Calculated properties

| compound | symmetry | case | theory | remark | result |
|---|---|---|---|---|---|
| Sr2Ir2AlSi | P4mm | -4.5% biaxial strain in the (001) plane, other dimensions held | hybrid DFT (HSE06) | - | frequency of the lowest Γ-point optical mode (negative values denote imaginary frequencies) 110.7 cm^-1 |
| CoNiZn2 | P4/mmm | - | DFT (r2SCAN) | - | frequency of the lowest Γ-point optical mode (negative values denote imaginary frequencies) 92.96 cm^-1 |
| V4WOs | Cmmm | - | DFT (r2SCAN) | - | frequency of the lowest Γ-point optical mode (negative values denote imaginary frequencies) 159.0 cm^-1 |
| ilmenite nickel titanium oxide | R-3 | +1.5% uniaxial strain along [1-100] | DFT (PBEsol) | not the ground state | frequency of the lowest Γ-point optical mode (negative values denote imaginary frequencies) 193.0 cm^-1 |
| Mg2Cd5S7 | R3m | - | MACE-MPA-0 (machine-learned potential) | - | frequency of the lowest Γ-point optical mode (negative values denote imaginary frequencies) 22.05 cm^-1 |
| C6H4ClNO2 | P1 | at 3 GPa | r2SCAN+D3(BJ) | - | frequency of the lowest Γ-point optical mode (negative values denote imaginary frequencies) 90.06 cm^-1 |
| Ga4Al2As3P3 | P3m1 | - | DFT (r2SCAN) | - | frequency of the lowest Γ-point optical mode (negative values denote imaginary frequencies) 45.44 cm^-1; average κL at 300 K 40.58 W/m-K; κL perpendicular to c at 300 K 47.13 W/m-K; mean phonon thermal conductivity κph at 300 K, excluding phonon-isotope scattering 41.62 W/m-K |
| Ba2SeH2 | P-3m1 | - | DFT (r2SCAN) | - | frequency of the lowest Γ-point optical mode (negative values denote imaginary frequencies) 70.71 cm^-1; mean clamped-ion dielectric constant 4.045; polarization-averaged long-wavelength refractive index 2.011; optical anisotropy Δn (ne − no) -0.006 |
| B2NP | I-42d | +1% uniaxial strain along [100] | DFT (r2SCAN) | - | frequency of the lowest Γ-point optical mode (negative values denote imaginary frequencies) 409.9 cm^-1; average κL at 300 K 174.1 W/m-K; κL perpendicular to c at 300 K 179.0 W/m-K; lattice thermal conductivity κL along c at 300 K 164.4 W/m-K; mean phonon thermal conductivity κph at 300 K, excluding phonon-isotope scattering 187.5 W/m-K |
| KLiCdO2 | P3m1 | - | MACE-MPA-0 (machine-learned potential) | - | frequency of the lowest Γ-point optical mode (negative values denote imaginary frequencies) 90.38 cm^-1 |
| LiCa2AgBr6 | R3 | +4.5% uniaxial strain along [1-100] | DFT (PBEsol) | - | frequency of the lowest Γ-point optical mode (negative values denote imaginary frequencies) 40.36 cm^-1 |
| Rb4HClBr2 | P2/m | -3% uniaxial strain along [001], other dimensions held | DFT (r2SCAN) | - | frequency of the lowest Γ-point optical mode (negative values denote imaginary frequencies) 32.29 cm^-1 |
| NbCu2 | Immm | - | hybrid DFT (HSE06) | - | frequency of the lowest Γ-point optical mode (negative values denote imaginary frequencies) 116.4 cm^-1 |
| Na2Li4PSb | Pmm2 | - | optPBE-vdW | - | frequency of the lowest Γ-point optical mode (negative values denote imaginary frequencies) 72.43 cm^-1 |
| Ti4Ga3 | P6/mmm | - | DFT (PBEsol) | - | frequency of the lowest Γ-point optical mode (negative values denote imaginary frequencies) 126.5 cm^-1; basal-plane resistivity due to electron-phonon scattering at 300 K 24.83 μΩ cm; e-ph resistivity at 300 K (I ∥ c) 10.11 μΩ cm; electron-phonon interaction constant lambda 0.210; electronic MFP λe (T = 300 K) 10.67 nm |
| Ba2LaTaO6 | R-3 | +2.4% biaxial strain in the (10-10) plane, other dimensions held | DFT (r2SCAN) | - | frequency of the lowest Γ-point optical mode (negative values denote imaginary frequencies) 31.40 cm^-1 |
| Ge5Si7 | P3m1 | - | DFT (PBEsol) | - | frequency of the lowest Γ-point optical mode (negative values denote imaginary frequencies) 48.29 cm^-1; average κL at 300 K 45.08 W/m-K; κL perpendicular to c at 300 K 53.98 W/m-K; mean phonon thermal conductivity κph at 300 K, excluding phonon-isotope scattering 51.64 W/m-K |
| Cu2TiSnO6 | Pmm2 | - | rVV10 | not the ground state | frequency of the lowest Γ-point optical mode (negative values denote imaginary frequencies) -70.24 cm^-1 |
| ZnWF6 | R-3 | - | MACE-MPA-0 (machine-learned potential) | - | frequency of the lowest Γ-point optical mode (negative values denote imaginary frequencies) 82.80 cm^-1 |
| ZrPt2S5Se | P3m1 | - | r2SCAN+D3(BJ) | - | frequency of the lowest Γ-point optical mode (negative values denote imaginary frequencies) 27.95 cm^-1 |
| Rb2KTlCl4 | P2/m | - | DFT (PBEsol) | - | frequency of the lowest Γ-point optical mode (negative values denote imaginary frequencies) 37.02 cm^-1; mean clamped-ion dielectric constant 2.811; polarization-averaged long-wavelength refractive index 1.677 |
| B3N2P | I-4m2 | - | DFT (r2SCAN) | - | frequency of the lowest Γ-point optical mode (negative values denote imaginary frequencies) 367.5 cm^-1; average κL at 300 K 175.2 W/m-K; κL perpendicular to c at 300 K 198.0 W/m-K; mean phonon thermal conductivity κph at 300 K, excluding phonon-isotope scattering 193.3 W/m-K |
| Ca4Pt2FeNiN2 | I4/mmm | -0.8% biaxial strain in the (001) plane | DFT (PBEsol) | - | frequency of the lowest Γ-point optical mode (negative values denote imaginary frequencies) 37.14 cm^-1 |
| BaCaAuP | F-43m | - | WC | - | frequency of the lowest Γ-point optical mode (negative values denote imaginary frequencies) 74.66 cm^-1 |